DFT results

Compound  Case  Theory  Remark  Closest Si(ads)–Co(surf) contact [Å]  Shortest silicon-silicon bond from adsorbate to surface [Å]  Closest H(ads)–Si(surf) contact [Å]  Length of the C–H bond in the adsorbed state [Å]  Length of the C–Si bond in the adsorbed state [Å]  Longest intra-adsorbate Si-H bond length [Å]
SiH2CH3 adsorbed on Si-terminated CoSi2(111) precovered with 3.4 (EtCp) per nm²  1.49 nm² cell  rev-vdW-DF2  the layer has a lower arrangement that the search missed  2.24  2.51  1.70  1.10  1.89  1.68